Computed values

crystal	symmetry	system	experiment	theory	remark	result
FeCr2Se4	C2/m	-	ordered moment 3.4 μB (monoclinic, for Fe, neutron diffraction)	HSE	doubtful: the run may have ended in a false, metastable or unconverged electronic or spin state	density of states within about 0.2 eV of the Fermi level 0.028 states/eV per atom; spin polarisation near the Fermi level 90.24 %; largest spin moment on one atom 3.045 μB
Ti₂HfSe	-	(110) slab, about 10 Å thick (on the ordered crystal's own axes)	-	r²SCAN	-	density of states within about 0.2 eV of the Fermi level 0.653 states/eV per atom
TaGeSb	P4/nmm	(100) surface, 11.1 Å film	-	HSE	-	density of states within about 0.2 eV of the Fermi level 0.395 states/eV per atom
ScCrAs2	R-3m	-	-	LDA+SOC	-	density of states within about 0.2 eV of the Fermi level 0.284 states/eV per atom; largest spin moment on one atom 2.672 μB; largest orbital moment on one atom, in size 0.002 μB
Cu₂NiLa	P-1	(001) surface, 12.0 Å film	-	HSEsol	-	density of states within about 0.2 eV of the Fermi level 0.467 states/eV per atom
NiTi₂	-	(101) slab, about 14 Å thick ({310} on the underlying cubic axes), with Nb for the outermost Ti	-	r²SCAN	-	density of states within about 0.2 eV of the Fermi level 0.853 states/eV per atom
Zr₃N₂	R-3c	(0001) surface, 5.2 Å film	-	optB88-vdW	-	density of states within about 0.2 eV of the Fermi level 1.058 states/eV per atom
Rh₂LaP₂	I4/mmm	(100) surface, 8.3 Å film	-	GGA-PBEsol	-	density of states within about 0.2 eV of the Fermi level 0.609 states/eV per atom
Ta₂ZrSi₂	P4/mbm	(101) surface, 9.3 Å film	-	HSE	-	density of states within about 0.2 eV of the Fermi level 0.415 states/eV per atom
La2Pd6B	R-3m	(0001) surface, 10.3 Å film	-	r²SCAN	-	density of states within about 0.2 eV of the Fermi level 0.302 states/eV per atom
Ca2Pd6Sn	P-3m1	-	-	r2SCAN+D3(BJ)+SOC	-	density of states within about 0.2 eV of the Fermi level 0.358 states/eV per atom
W₄VSi₁₀	Fmmm	(010) surface, 7.8 Å film	-	HSE	-	density of states within about 0.2 eV of the Fermi level 0.460 states/eV per atom
ZnPd₆La₂	P-3m1	(0001) surface, 11.7 Å film	-	r²SCAN	-	density of states within about 0.2 eV of the Fermi level 0.170 states/eV per atom
Hf₃S₄Te₂	C2/m	freestanding sheet, 1 layer	-	r2SCAN+D3(BJ)	-	density of states within about 0.2 eV of the Fermi level 0.135 states/eV per atom
RuV₈	I4/mmm	(101) surface, 5.6 Å film	-	WC	-	density of states within about 0.2 eV of the Fermi level 1.419 states/eV per atom
AuHfN	Pmmn	(010) surface, 10.1 Å film	-	r2SCAN+SOC	doubtful	density of states within about 0.2 eV of the Fermi level 0.267 states/eV per atom
Al₂NiRu₂Nb	Amm2	(010) surface, 4.2 Å film	-	GGA-PBEsol	-	density of states within about 0.2 eV of the Fermi level 0.710 states/eV per atom
ScPt2Zn	I-4m2	(100) surface, 7.6 Å film	-	HSEsol	-	density of states within about 0.2 eV of the Fermi level 0.381 states/eV per atom
V2Ni13	P-1	(010) surface, 11.4 Å film	-	GGA-PBEsol	-	density of states within about 0.2 eV of the Fermi level 1.423 states/eV per atom
Cu₂Pt₃	P4/m	(110) surface, 12.9 Å film	-	HSE	-	density of states within about 0.2 eV of the Fermi level 0.577 states/eV per atom
Cu₂Au	I4/mmm	(110) surface, 4.3 Å film	-	HISS+SOC	-	density of states within about 0.2 eV of the Fermi level 0.274 states/eV per atom
RhPt2Ni2Al5	P4/mmm	(110) surface, 8.3 Å film	-	HSEsol+SOC	-	density of states within about 0.2 eV of the Fermi level 0.282 states/eV per atom
TaNi3	P63/mmc	(10-10) surface, 8.8 Å film	-	optB86b-vdW	-	density of states within about 0.2 eV of the Fermi level 0.483 states/eV per atom
Au2SbF8	C2/m	sheet, 2 layers	-	rev-vdW-DF2	-	density of states within about 0.2 eV of the Fermi level 0.057 states/eV per atom